DFT (r2SCAN) predicts that Rh$_{2}$BiSe$_{2}$ (P2$_{1}$/m) has a formation energy of -0.34 eV/atom. DFT (r2SCAN) predicts that SmIr2Ge2 (#129) has a formation energy of -0.86 eV/atom. r2SCAN+rVV10 gives UTl$_{3}$Te$_{4}$ (P2/c) a mean Bader charge (Tl) of 0.46 e, a mean Bader charge (U) of 1.71 e and a mean Bader charge (Te) of -0.77 e. DFT (r2SCAN) gives Ga$_{4}$RuNi$_{2}$Sr (R$\bar{3}$m) a mean Bader basin volume (Sr) of 20.7 Å³, a mean Bader basin volume (Ni) of 15.2 Å³, a mean Bader basin volume (Ru) of 16.2 Å³ and a mean Bader basin volume (Ga) of 17.3 Å³.